Computed values

We ran transition-state theory on RPBE-D3(0) on r2SCAN+rVV10 geometries on one HCl molecule on free-standing graphene with a six-atom hole (one ring) whose 6 rim atoms are replaced by O (remark: not checked against measurements; rough, by a factor of ten or more; no tunnelling) and found that its per-pore rate of crossing the membrane barrier as log₁₀(r/s⁻¹), from the free gas at 25 °C and 1 bar is -9.0 and its per-pore rate of crossing the membrane barrier as log₁₀(r/s⁻¹), from the free gas at 400 °C and 1 bar is -1.2.
When one He atom on free-standing graphene with a six-atom hole (one ring) is calculated with transition-state theory on r2SCAN+rVV10 (remark: not checked against measurements; rough, by a factor of ten or more; no tunnelling), the per-pore rate of crossing the membrane barrier as log₁₀(r/s⁻¹), from the free gas at 25 °C and 1 bar is 5.6, the log10 of the permeation rate prefactor (s⁻¹ per pore, from the gas phase at 1 bar, 25 °C) is 7.5, the per-pore rate of crossing the membrane barrier as log₁₀(r/s⁻¹), from the free gas at 400 °C and 1 bar is 6.8 and the log10 of the permeation rate prefactor (s⁻¹ per pore, from the gas phase at 1 bar, 400 °C) is 7.6.